DFT results

| compound | symmetry | functional | result |
|---|---|---|---|
| monoclinic Pd4CuIn | C2/m | r2SCAN | states at the Fermi level 0.35 per eV per atom |
| In3PTe3 | Pmn21 | r2SCAN | r2SCAN gap without the coupling 0.25 eV |